First-principles data

InAl₃O₆ (R-3) (R-3 order with 50% unlike pairs) was studied in MACE-MPA-0 (machine-learned potential), where its volume per atom equals 9.8 Å³/atom.